Calculated properties

(11-20) Al2Ga2N3P surface (R3m), film 4.9 angstroms in thickness | DFT (r2SCAN) | ionization potential (IP): 5.05 eV